Simulation summary

[ωB97X-D3(BJ)] gaseous HfCp(OMe)⁺, doublet, cation of: (cyclopentadienyl)(methoxo)hafnium: zero point energy (ZPE) = 3.461 eV
[RPBE on r2SCAN+rVV10 geometries] a shorted capacitor of tetragonal (P4mm) PbZr0.5Ti0.5O3 (001) between O-ended RuO2(101) electrodes, 11 cation planes thick, ending in PbO, ordered alloy, rutile RuO2 strained to fit the film, single domain (remark: the same calculation in HSE06 missed its lab check; the electrode is strained by up to 5.5%; an interface reacted): n-type Schottky barrier with polarisation pointing away from the interface = 1.64 eV, electron barrier Φ_e at the interface with positive bound polarization charge = 0.87 eV, φ_Bp at the interface where P points from the electrode into the film = 0.86 eV, depth of the valence-band maximum below the electrode Fermi level (P toward the interface) = 1.63 eV